DFT-r2SCAN predicts that a neutral interstitial H atom in monoclinic Sr2Au6AgZn in C2/m (30-atom simulation cell) has a greatest distance moved by any host atom of 0.399 Å.
DFT-HSE06 gives a (110) film of Cs2TlVF6 (about 13 Å thick, with Br for the outermost F) a maximum site-projected spin moment of 1.653 Bohr magnetons.